Calculated properties

LAK on r2SCAN geometries gives the 60 In atoms in amorphous indium gallium zinc oxide with an atomic ratio of In:Ga:Zn = 10:1:1 (quenched, defect-free, sample ID 7) (remark: such values missed their lab check, which had only other elements; a learned potential made the glass) an average magnitude of the ¹¹⁵In quadrupole coupling constant C_Q over all In atoms of 211 MHz, an average magnitude of C_Q(¹¹⁵In) for the 31 In atoms bonded to 5 O of 214 MHz and an average magnitude of C_Q(¹¹⁵In) for the 29 In atoms bonded to 6 O of 208 MHz.
transition-state theory on r2SCAN+rVV10 gives a Pt adatom on Cu(110) (remark: this method missed its lab check on barriers) a k_hop,2 per path, second-easiest direction (T = 25 °C) of 2.1e-24 s⁻¹, a k_hop,2 per path, second-easiest direction (T = 100 °C) of 3.6e-17 s⁻¹, a k_hop,2 per path, second-easiest direction (T = 250 °C) of 6.4e-09 s⁻¹ and a k_hop,2 per path, second-easiest direction (T = 400 °C) of 0.00024 s⁻¹.
RPBE on rescaled r2SCAN geometries gives a substrate-free layer, 0.66 nm thick, parallel to the (110) plane of Os2Al3 (I4/mmm) (conduction along [1-1-1] at 300 K, 3 atomic planes thick) (remark: not checked against measurements) a conductance per unit width in the ballistic limit of 5.67 G₀/nm, a G_ballistic/A of 0.659 ×10¹⁵ S/m², a Sharvin conductance per unit area relative to the bulk value of 2.20 and an electrical conductivity normalized to the bulk value for the same constant relaxation time of 2.01.
r2SCAN-D4//ωB97X-D3(BJ) predicts that the gas-phase abstraction Ni(EtCp)2 + CH3 → Ni(cyclo[C(CHCH3)CHCHCHCH])(EtCp) + CH4 (remark: the same calculation in ωB97M-V missed its lab check on activation energies; spin-contaminated; part of the path wasn't followed, so the barrier may be higher) has a ΔH‡(298 K) relative to separated reactants on the doublet surface of 5.4 kJ/mol.
ωB97M-V/SMD//B3LYP-D4 predicts that the aqueous cleavage of the Si-O bond of Si(OH)3-OH by H3PO4 (2 further explicit waters, etchant at 1 mol/L, associative path) (remark: this method missed its lab check) has a Δ‡G at 25 °C (greatest increase from the reactants or any preceding local minimum) of 55.3 kJ/mol, a common logarithm of the transition-state theory (TST) rate per bond per second in 1 molar etchant at 25 °C of 3.1 and an Eyring log(k2/M⁻¹ s⁻¹) per bond at 25 °C and infinite dilution of 3.1.
r2SCAN+rVV10 gives RuAl (110) surface, bare before adsorption, with 16.0 × 10¹⁴ Cl atoms/cm² adsorbed (in-plane supercell area: 1.00 nm2) (remark: a rebuilt layer, which a real surface needn't reach; from a provisional projection; r2SCAN+rVV10's magnetism here may be an artefact) a mean ICOHP of the intact Al–Ru back bonds after modification, for surface Al bonded to 1 added Cl of -1.85 eV.
harmonic transition-state theory on rev-vdW-DF2 gives the reaction Al(CH3CH(CH2)CH3)2(dmap)* → Al(CH3CH(CH2)CH3)2* + dmap* on Al/Cu-terminated θ-CuAl2(101) (dmap: 1-dimethylamino-2-propoxide) (remark: this method missed its lab check on barriers; the surface itself rearranges; DFT didn't follow the whole path) a log10 of the forward rate constant in s⁻¹ at 200 °C of 2.2, a log10 of the forward rate constant in s⁻¹ at 300 °C of 4.2, a log10 of the forward rate constant in s⁻¹ at 400 °C of 5.5, a log10 of the backward rate constant in site⁻¹ s⁻¹ at 300 °C and unit coverages of 3.3 and a common logarithm of the reaction probability per molecule striking the surface from the gas at 300 °C of -0.8.
r2SCAN-D4/SMD//B3LYP-D4 gives the Si-N bond-breaking reaction in wet etching of silicon nitride by aqueous F⁻ (cluster model SiF3-NH2) (3 extra explicit H2O, [etchant] = 1 M, associative pathway) (remark: this method missed its lab check; the change with temperature is unreliable; ωB97M-V's Si-N barriers are far below those from measured etch rates) a common logarithm of the transition-state theory (TST) rate per bond per second in 1 molar etchant at 80 °C of 7.1.
LAK on r2SCAN geometries predicts that an O atom (bonded to 3 In and 1 Zn; to 2 In and 1 Zn without the defect; 3.06 Å from the defect) at an O vacancy with one H 4.0 Å away (charge -1; as H on metal; the missing O was bonded to 4 In; the metals nearest to the vacant site are In at 1.7 Å, In at 1.9 Å, In at 2.0 Å, Zn at 3.7 Å and Ga at 3.8 Å) in amorphous indium gallium zinc oxide with an atomic ratio of In:Ga:Zn = 4:1:1 (remark: such values missed their lab check; a learned potential made the glass; metals trap two of the electrons, and in HSE06 such forms are almost never as stable as charge +1) has a ¹⁷O quadrupole coupling constant (C_Q) of 3.09 MHz.
HSE06 ΔSCF gives an Al atom (bonded to 5 O at 1.78 to 1.93 Å; 4.7 Å from the defect's centre; 1.1 Å into the amorphous Al2O3 from the interface) at an O vacancy with added N (charge +5; 1.9 Å into the amorphous InGaZnO4 from the interface) in a stack of a-Al2O3/a-InGaZnO4 stack (remark: atoms' shifts narrowly missed their lab check; one small model of the interface; includes a wider rearrangement of the stack; an unsure alignment; atoms move off their sites; the passivant doesn't stay bonded at the defect; the frozen core made Al's shifts 12% off in test molecules) a defect-induced shift in the Al 2p binding energy of the same atom of 0.97 eV.
harmonic transition-state theory on rev-vdW-DF2 predicts that dissociation of adsorbed cyclo[CCHCHCHCHCH] into cyclo[CCCHCHCHCH]* and H* on Ir(100) (remark: this method missed its lab check on barriers) has a log10 of the forward rate constant in s⁻¹ at 200 °C of 10.4, a log10 of the forward rate constant in s⁻¹ at 300 °C of 10.9, a log10 of the forward rate constant in s⁻¹ at 400 °C of 11.3 and a log10 of the backward rate constant in site⁻¹ s⁻¹ at 300 °C and unit coverages of 7.0.
r2SCAN+rVV10 predicts that (Dy, H) co-doped anatase TiO2 (1 Dy_Ti + 1 H_i in 16 f.u.) (min-energy config. found, stress = 0, SG Pm) (remark: not checked against measurements; 4f levels left out) has a fraction of O character at the top of the valence band of 0.96 and a proportion of the conduction band edge derived from titanium states of 0.97.
r2SCAN meta-GGA predicts that K on Ga's site in β-Ga2O3 (C2/m) (on the Ga site with 6 O neighbours at a mean 2.00 Å, net spin 1 μB at charge +1 and 0 μB at charge 0) (remark: the same atoms are lower as another defect; such values missed their lab check) has an energy of the effective phonon mode at charge +1, 1D configuration coordinate for the +1/0 transition of 29 meV, a Franck–Condon energy EFC in final charge state 0, from the ground-state geometry of initial charge state +1 of 1.14 eV, a mean number of phonons emitted (Huang–Rhys factor) on relaxing in charge state 0 from the charge +1 geometry of 26, an energy of the effective phonon mode at charge 0, 1D configuration coordinate for the +1/0 transition of 37 meV and an emission linewidth at 0 K for electron capture by the +1 charge state of 0.57 eV.
DFT (PBEsol) predicts that ordered B-for-N substitution (1 per 8 N sites) in TiN (titanium nitride) (Fm-3m) (neutral Ti8N7B cell of symmetry Fm-3m, in tension along [100], other stresses relaxed) has a true tensile stress at 1% strain of 5.26 GPa, a true tensile stress at 2.5% strain of 12.1 GPa, a true tensile stress at 5% strain of 21.1 GPa, a true tensile stress at 7.5% strain of 27.3 GPa, a true tensile stress at 10% strain of 31.1 GPa and a true tensile stress at 12.5% strain of 32.7 GPa.
binary-encounter-Bethe (BEB) theory on G0W0 levels//ωB97X-D3(BJ) predicts that gaseous Fe(CO)3(NMe3) (name: tricarbonyl(trimethylamine)iron) (remark: not checked against measurements) has a peak electron-impact TICS of 25.2 Å² and an electron energy at the ionization cross section maximum of 88 eV.
RPBE//rev-vdW-DF2 predicts that the reaction Ni(EtCp)* → Ni(cyclo[C(CHCH3)CHCHCHCH])* + H* on Al-terminated Ni2Al3(10-11) has an activation barrier relative to the adsorbed reactant of 1.14 eV.
HSE06 on r2SCAN geometries predicts that a Zn atom (bonded to 4 O; 3.58 Å from the defect) at interstitial H (charge -1; as a hydroxyl; nearest metals Zn at 2.6 Å, Ga at 2.6 Å, Zn at 2.7 Å, Zn at 2.8 Å and Ga at 2.9 Å) in non-crystalline Ga-Zn oxide of metal composition Ga:Zn = 1:1 (remark: such values missed their lab check; a learned potential made the glass; metals trap two of the electrons) has a ⁶⁷Zn NMR quadrupolar coupling parameter C_Q of 24.5 MHz.
r2SCAN-D4//ωB97X-D3(BJ) predicts that gaseous Co(CO)2(NO)(py) (name: dicarbonyl(nitrosyl)(pyridine)cobalt) (remark: not checked against measurements; an electronic state is unsure) has a vertical electron detachment energy of the weakly bound anionic fragment complex of 2.56 eV.
HSE06 hybrid DFT gives Gd on Al's site in GaAlSb2 (P-4m2) (an ordered alloy) an only stable charge state of 0.00 e.
HISS gives Pd on Ge's site in diamond-cubic Ge (Fd-3m) (net spin 0 μB at charge 0 and 1 μB at charge -1) (remark: the spin is unsure; the carrier changes its orbital on the way; such barriers missed their lab check, and real ones can be far lower) a Marcus electron-capture barrier, q = 0 of 0.21 eV.
HSE06 hybrid DFT gives near-interface O vacancy in SiO2/GaN(1-100) (4.5 Å from interface 1 in a-SiO2, coordinated by 2 Si) (remark: one site in one model; a metastable level; this method missed its lab check; includes rebonding) a trap energy ET − Ev in GaN band-edge reference, vertical transition +1 → 0 of 2.50 eV, an E_relax after vertical transition (+1 → 0) of 2.13 eV and a total mass-weighted displacement, +1/0 of 2.8 amu^½ Å.
r2SCAN on HSE06 geometries predicts that substitutional vanadium on the Si site neighboring substitutional Ga on the Si site in 4H-silicon carbide (4H polytype, charge -1, spin 1/2, on the hexagonal site of Si and the quasi-cubic site of Si, about Cs symmetry, nucleus: Si with 4 C at 1.86 to 1.89 Å, 3.1 Å from the atom with the most spin, mean of 4 alike) has a spin density integrated over the atom's Voronoi cell of 0.009 electrons.
binary-encounter-Bethe (BEB) theory on G0W0 levels//ωB97X-D3(BJ) gives gaseous AgMe (name: methylsilver) (remark: not checked against measurements) a peak electron-impact TICS of 9.69 Å² and an electron energy at the ionization cross section maximum of 76 eV.
RPBE//rev-vdW-DF2 gives NH3(ads) → NH2(ads) + H(ads) on Mo(321) at a Br precoverage of 7.2 nm⁻² (periodic surface cell of 1.11 square nanometres) an activation barrier relative to the adsorbed reactant of 1.01 eV, a reverse activation barrier from the separately adsorbed products of 1.77 eV and a coverage-induced shift of the transition-state energy from its clean-surface value, both relative to the gas phase of 0.63 eV.